Q: What does r²SCAN ΔSCF give for an O atom (neighbours In at 2.00 Å (which has 5 O), In at 2.04 Å (5 O), In at 2.10 Å (5 O); 2.44 Å from the defect) at an O vacancy holding two H (charge 0; as two H on metals; the missing O was bonded to 1 In, 1 Ga and 2 Zn; nearest metals Ga at 1.6 Å, Zn at 1.9 Å, In at 2.5 Å, Zn at 2.7 Å and Zn at 3.4 Å) in amorphous In-Ga-Zn oxide (In:Ga:Zn = 4:2:3) (remark: not checked against measurements; a learned potential made the glass)?
A: The ΔEB(O 1s) with respect to the pristine-film O average is -0.53 eV.

Q: What does RPBE give for an In DB (neighbors: 2 P, 1 O) near the Al2O3/InP(001) interface (In-terminated InP) (0.4 Å into the InP from interface 2, the lower cation-terminated (001) face of InP against Al2O3, total charge 0, reaction: In-H + H′2 → In-H′ + HH′) (remark: one path at one site in one model; the products have a lower arrangement; not checked against measurements)?
A: The reverse barrier is 0.37 eV and the reaction energy is 0.27 eV.

Task: estimate the PBEsol on HSE06 geometries result for a Ge–H defect pair (Ge_Y–H_i) in C-type Y2O3 (charge -1, spin 1/2, on the Y site with 6 O at a mean 2.28 Å, about C1 symmetry, nucleus: O with 1 Ge at 1.92 Å and 3 Y at 2.23 to 2.39 Å, 1.92 Å from the atom with the most spin) (remark: this charge is never the stable one).
Answer: ¹⁷O Fermi contact term 0.10 MHz, A_dip(¹⁷O) (A∥ = A_iso + 2A_dip) -7.66 MHz, e²qQ/h for ¹⁷O -2.11 MHz and net unpaired spin inside the atomic Voronoi polyhedron 0.055 electrons

Q: What does r²SCAN on HSE06 geometries give for a Sr–Sr defect pair (Sr_Hf–Sr_Hf) in Hf1 O4 Zr1 (space group Pc, #7) (polar orthorhombic phase, Hf and Zr in alternate (001) planes, charge -1, spin 1/2, about C1 symmetry, nucleus: Zr with 7 O at 2.03 to 2.38 Å, 2.11 Å from the atom with the most spin) (remark: this charge is never the stable one; the isotropic part is numerically unsure by about 3 MHz; the isotropic part lacks core polarization; in a test radical the isotropic part was over 25% off the all-electron value)?
A: The ⁹¹Zr isotropic hyperfine coupling constant is 12.5 MHz.

Q: What does r²SCAN+rVV10 give for the reaction H2(g) + CH3* → H* + CH4(g) (exchange with a surface group; the molecule's H atom bonds to the surface group's C atom, and the rest of the molecule stays on the surface) at a surface In atom on otherwise clean InAs(110) surface (with an H-terminated As neighbour, 1.57 nm² supercell)?
A: The change in activation energy on including ZPE, with the adsorbed state as the initial state is 0.00 eV, the ZPE correction to the apparent activation barrier, measured from the separated reactants is 0.06 eV, the ZPE correction to the adsorption energy of the unreacted adsorbed state is 0.05 eV and the ZPE(separated products) − ZPE(separated reactants) is 0.14 eV.

Q: What does DFT (PBEsol) give for polar orthorhombic (Pca21) ZrO2 with Y on 12.5% of the cation sites and W on 6.25% of the cation sites (stress-free, one quasi-random Zr26Y4W2O64 cell, lowest unconstrained path found for polarization reversal in 32 formula units) (remark: not checked against measurements; the path passes a structure below both polar states)?
A: The switching barrier Eb is 14.0 meV per formula unit.

Task: estimate the RPBE//rev-vdW-DF2 result for AlH(CH3)Cl on the Al-terminated (10-11) surface of Ni2Al3 (remark: the same calculation in rev-vdW-DF2 missed its lab check on binding energies).
Answer: harmonic-oscillator adsorption free energy at 10 Pa, 200 °C -0.38 eV, harmonic-oscillator adsorption free energy at 10 Pa, 300 °C -0.12 eV and harmonic-oscillator adsorption free energy at 10 Pa, 400 °C 0.15 eV

Q: What does r2SCAN meta-GGA give for a Be–Te defect pair (Be_Ga–Te_As) in CuAu-I ordered InGaAs2 (space group P-4m2, #115) (ordered phase of the alloy, minimum-energy defect configuration at each q) (remark: not checked against measurements)?
A: The Ω_rel at q = 0 is -0.1 Å³, the slope of the defect formation energy versus biaxial strain in the (001) plane (tensile positive) for charge state 0 is 1 meV/%, the min ∂E_form/∂ε for uniaxial stress along tetragonal [100], tension positive, minimum taken over orientations, charge state q = 0 is -9 meV/% and the max ∂E_form/∂ε for uniaxial stress along tetragonal [100], tension positive, maximum taken over orientations, charge state q = 0 is 10 meV/%.

Q: What does DFT (PBEsol) give for H diffusion along the coincidence interface of Rh(111) with TiN(001) (16:11 lattice match, 4.3° rotation, strains of 2.4% and -0.8% in TiN) (remark: the same calculation in r2SCAN missed its lab check; an idealized interface)?
A: The [-101] diffusion activation energy, migration plus any defect formation is 0.36 eV, the [1-21] diffusion activation energy, migration plus any defect formation is 0.36 eV, the minimum activation energy over directions, referenced to bulk diffusion is -0.13 eV and the activation energy of the triple product sδD_gb minus that of bulk diffusion (easiest direction) is -0.40 eV.

Task: estimate the r²SCAN+rVV10 result for a short-circuited Ru(0001)/Hf0.5Zr0.5O2(111)/Ru(0001) capacitor with a polar Pca2_1 film (6 cation planes thick, ordered alloy, hcp Ru strained to fit the film, abrupt single-domain model, polarization counted from cubic fluorite, with Zn in place of all the outermost cations and 1 O removed for each outermost cation at its top interface, polarized away from the top interface) (remark: not checked against measurements).
Answer: out-of-plane polarization Pz of the film's central structure, evaluated at zero field with cubic fluorite as the reference 21.8 μC/cm2, mid-film electric displacement 18.6 μC/cm2, out-of-plane lattice strain in the center of the film relative to bulk under the same in-plane strain 0.2 % and average out-of-plane polar off-centering of cations relative to anions in the bulk 0.17 Å

Task: estimate the RPBE on rescaled PBEsol geometries result for the solute Ge on the (111) surface of Cu (space group Fm-3m) (unreconstructed, with the B step (close-packed, with a triangular microfacet), on the vicinal (332) surface with terraces 11.7 Å wide, one Ge per 7.6 Å of step) (remark: the same calculation in r2SCAN+rVV10 missed its lab check; sensitive to the k-mesh).
Answer: E_terrace − E_step (total energies at the most stable site of each kind, positive if the step is preferred) 0.15 eV, change in step energy per unit length on moving Ge from the terrace to the step -19 meV/Å, log10 of the step-to-terrace site occupancy ratio (most stable site of each, dilute Boltzmann estimate at 25 °C) 2.5, log10 of the step-to-terrace site occupancy ratio (most stable site of each, dilute Boltzmann estimate at 200 °C) 1.5 and log10 of the step-to-terrace site occupancy ratio (most stable site of each, dilute Boltzmann estimate at 400 °C) 1.1

Task: estimate the r²SCAN ΔSCF on r²SCAN+rVV10 geometries result for an O atom (bonded to Mo) of intact adsorbed MoO2Cl2 on clean bixbyite In2O3(111) surface (adsorption density 0.56 nm⁻²) (remark: its lab check passed, but had no case like this; at best metastable, as a reacted form is lower; less sure, as electrons probably drifted into a level that the hole pulls down).
Answer: O 1s core ionization energy (relative to the vacuum level of the surface with no adsorbate, calibrated using one experimental peak) 536.58 eV, O 1s relative binding energy (substrate line set to zero) 1.64 eV and final-state relaxation term in BE(O 1s) − BE(substrate O 1s) 0.05 eV